With hybrid DFT (HSE06), we obtain for a carbon antisite on the silicon site complexed with chlorine substituting for carbon (C_Si–Cl_C) in 4H-silicon carbide (4H polytype, charge 0, spin 1/2, on the hexagonal site of C and the quasi-cubic site of Si, about Cs symmetry, nucleus: C with 4 Si at 1.83 to 1.89 Å, 1.83 Å from the atom with the most spin) an A(¹³C) principal value (smallest in magnitude) of 24.7 MHz, a ¹³C hyperfine tensor eigenvalue with the second-largest absolute value of 24.9 MHz, a ¹³C hyperfine principal value Azz (largest in magnitude) of 30.7 MHz and a core spin-polarisation contribution to the ¹³C Fermi contact term of -0.12 MHz.
Calculations on a substitutional nitrogen atom complexed with a substitutional sulfur atom (N_C–S_C) in cubic diamond (carbon) (charge +2, spin 1/2, about C3v symmetry, nucleus: C with 4 C at 1.52 to 1.54 Å, 5.35 Å from the atom with the most spin, mean of 3 alike) with hybrid DFT (HSE06) yield an A(¹³C) principal value (smallest in magnitude) of 6.52 MHz, a ¹³C hyperfine tensor eigenvalue with the second-largest absolute value of 6.65 MHz, a ¹³C hyperfine principal value Azz (largest in magnitude) of 9.53 MHz and a core spin-polarisation contribution to the ¹³C Fermi contact term of -0.72 MHz.